When Rb2NiP2 in Pnma is calculated with r2SCAN, the net spin moment is 0.00 μB per atom.